First-principles data

compound, symmetry, theory, result
rhombohedral InS6Sc3, No. 146, "AMSET without the carriers' screening of phonons (r²SCAN's bands fitted to HSE06's, with spin-orbit coupling)", "fraction of hole scattering due to polar phonons in the pure crystal at 900 K 98 %; ratio of the maximum p-type power factor along the best axis to the worst-axis power factor at the same carrier concentration (AMSET, 900 K) 1.4; p-type PF_max (AMSET, best axis, 900 K) 7.9 μW/(cm K²); p-type conductivity at p = 10¹⁹ cm⁻³ and 900 K (AMSET) 4 S/cm; hole drift mobility μ computed using AMSET at a carrier density of 10¹⁹ cm⁻³ and 900 K 2 cm2/V·s"
cubic Mg2O8Ti3, No. 212, PBE0, ε∞ 3.90; lowest zone-centre optical mode frequency 121 cm-1; highest phonon frequency at Γ with the non-analytical term correction 833 cm-1
hexagonal tungsten carbide, No. 187, "the Boltzmann equation for a metal (r²SCAN, scaled by Ziman's formula, with PBEsol's spin-orbit correction)", "phonon-limited resistivity at 77 K from the Ziman formula (r2SCAN, including any spin-orbit correction) 0.96 micro-ohm cm"
YHfONTe, P-3m1, r²SCAN, incompressibility 126 GPa